Compound & Space group & System & Method & Calculated E$_g$^dir [eV] \\
\hline
SnSiO4 & Pc & +3% uniaxial strain along [010], other dimensions held & PBEsol & 3.302 \\
WHfO$_5$ & Pmc2$_1$ & - & HSE06 & 2.015 \\
ZrNBr & Pmmn & +1.6% biaxial strain in the (001) plane & HSE06@PBE & 2.957 \\
GeSi$_2$N$_4$ & P2$_1$/m & +1.6% uniaxial strain along [010], other dimensions held & GFN1-xTB (tight binding) & 3.771 \\